GGA-PBEsol gives the (001) iron sulfarsenide surface (P21/c) (7.9 Å thick) (remark: doubtful) a surface energy of 1.3 J/m2.

GGA-PBEsol predicts that the (001) surface of GaNbO4 (C2/m) (18.9 Å film) has a mean distance to the nearest neighbour of 1.885 Å, a distance between the film's outermost nuclei of 17.28 Å and a shortest distance between two atoms of 1.791 Å.

GGA-PBE predicts that the (100) Ge6Si surface (C2/m) (H-passivated thin film, t = 16.3 Å) has a distance between the film's outermost nuclei other than H of 15.11 Å and a shortest distance between two atoms other than H of 2.415 Å.

PET-OMAD-S (machine-learned potential) predicts that YAl3Ga2N6 (Pmm2) has a highest zone-centre vibration of the computed cell of 737.6 cm⁻¹.